Calculated properties

When Br₁₂Cd₅Mn (C2/m, #12) is calculated with r²SCAN+U+rVV10, the EFG tensor eigenvalue V_zz for Mn is 0.27 ×10²¹ V/m², the Mn-site field-gradient asymmetry parameter is 0.03, the abs(C_Q) for Mn is 2.12 MHz and the position of the highest-frequency peak in the manganese NQR spectrum is 0.635 MHz.

When CrFe₂Pd₉ (P4/mmm, #123) is calculated with r²SCAN, the EFG tensor eigenvalue V_zz for Cr is -1.24 ×10²¹ V/m², the Cr-site field-gradient asymmetry parameter is 0.00, the abs(C_Q) for Cr is 4.50 MHz, the position of the highest-frequency peak in the chromium NQR spectrum is 2.25 MHz, the EFG tensor eigenvalue V_zz for Fe is -1.18 ×10²¹ V/m² and the Fe-site field-gradient asymmetry parameter is 0.00.

We ran r²SCAN on FrLa₂LiO₄ (Cmcm, #63) and found that its EFG tensor eigenvalue V_zz for La is -6.49 ×10²¹ V/m², its La-site field-gradient asymmetry parameter is 0.96, its abs(C_Q) for La is 32.3 MHz and its position of the highest-frequency peak in the lanthanum NQR spectrum is 6.24 MHz.

We ran r²SCAN on CuKPdSe₅ (P2₁/m, #11) and found that its EFG tensor eigenvalue V_zz for K is -0.99 ×10²¹ V/m², its K-site field-gradient asymmetry parameter is 0.36, its abs(C_Q) for K is 1.44 MHz, its position of the highest-frequency peak in the potassium NQR spectrum is 0.737 MHz, its EFG tensor eigenvalue V_zz for Cu is 3.21 ×10²¹ V/m² and its Cu-site field-gradient asymmetry parameter is 0.01.

When NaGeWO5 (C2/c) is calculated with r²SCAN+U, the EFG tensor eigenvalue V_zz for Na is 1.26 ×10²¹ V/m², the Na-site field-gradient asymmetry parameter is 0.03, the abs(C_Q) for Na is 3.16 MHz, the position of the highest-frequency peak in the sodium NQR spectrum is 1.58 MHz, the EFG tensor eigenvalue V_zz for Ge is 2.16 ×10²¹ V/m² and the Ge-site field-gradient asymmetry parameter is 0.33.

When AsCuSe₂ (Cm, #8) is calculated with r²SCAN+rVV10, the EFG tensor eigenvalue V_zz for Cu is 11.1 ×10²¹ V/m², the Cu-site field-gradient asymmetry parameter is 0.14, the abs(C_Q) for Cu is 59.0 MHz, the position of the highest-frequency peak in the copper NQR spectrum is 29.6 MHz, the EFG tensor eigenvalue V_zz for As is -16.7 ×10²¹ V/m² and the As-site field-gradient asymmetry parameter is 0.07.

We ran r²SCAN+rVV10 on ITeZn (C2/m, #12) and found that its EFG tensor eigenvalue V_zz for Zn is 3.52 ×10²¹ V/m², its Zn-site field-gradient asymmetry parameter is 0.70, its abs(C_Q) for Zn is 10.4 MHz, its position of the highest-frequency peak in the zinc NQR spectrum is 2.89 MHz, its EFG tensor eigenvalue V_zz for Te is 64.0 ×10²¹ V/m² and its Te-site field-gradient asymmetry parameter is 0.37.

When Ge₂PbSr₂ (Cmmm, #65) is calculated with r²SCAN, the EFG tensor eigenvalue V_zz for Ge is -8.41 ×10²¹ V/m², the Ge-site field-gradient asymmetry parameter is 0.14, the abs(C_Q) for Ge is 39.9 MHz and the position of the highest-frequency peak in the germanium NQR spectrum is 6.64 MHz.

When Ba₃OSb₂ (Cmcm, #63) is calculated with r²SCAN+rVV10, the EFG tensor eigenvalue V_zz for Sb is 43.1 ×10²¹ V/m², the Sb-site field-gradient asymmetry parameter is 0.09, the abs(C_Q) for Sb is 565 MHz, the position of the highest-frequency peak in the antimony NQR spectrum is 169 MHz, the EFG tensor eigenvalue V_zz for O is 0.48 ×10²¹ V/m² and the O-site field-gradient asymmetry parameter is 0.62.

We ran r²SCAN on TaW8Mo3 (C2/m) and found that its EFG tensor eigenvalue V_zz for Ta is -1.49 ×10²¹ V/m², its Ta-site field-gradient asymmetry parameter is 0.46, its abs(C_Q) for Ta is 114 MHz and its position of the highest-frequency peak in the tantalum NQR spectrum is 24.0 MHz.

We ran r²SCAN on MgRh2Ge2 (I4/mmm) and found that its EFG tensor eigenvalue V_zz for Ge is -1.03 ×10²¹ V/m², its Ge-site field-gradient asymmetry parameter is 0.00, its abs(C_Q) for Ge is 4.88 MHz and its position of the highest-frequency peak in the germanium NQR spectrum is 0.813 MHz.

When CaCuMgF6 (C2/c) is calculated with r²SCAN+U, the EFG tensor eigenvalue V_zz for Ca is 1.69 ×10²¹ V/m², the Ca-site field-gradient asymmetry parameter is 0.63, the abs(C_Q) for Ca is 1.67 MHz, the position of the highest-frequency peak in the calcium NQR spectrum is 0.343 MHz, the EFG tensor eigenvalue V_zz for Cu is 30.3 ×10²¹ V/m² and the Cu-site field-gradient asymmetry parameter is 0.06.